Computed values

formula & space group & functional & density [g/cm³] & energy above competing phases [meV/atom] \\
\hline
Y2SeS2 & Pnma & vdW-DF-cx & 4.85 & 14 \\